{"formula": "a-InGaZnO4 (low density, 4.75 g/cc)", "case": "O atom (bonded to 2 In and 2 Zn; 3.95 Å from the defect) at an O vacancy (charge 0; the missing O was bonded to 2 Ga and 1 Zn; nearest metals Ga at 2.1 Å, Ga at 2.4 Å, Zn at 2.6 Å, In at 3.6 Å and In at 3.6 Å)", "xc": "LAK on r2SCAN geometries", "remark": "such values missed their lab check; a learned potential made the glass", "nuclear quadrupole coupling constant C_Q of ¹⁷O [MHz]": 1.78}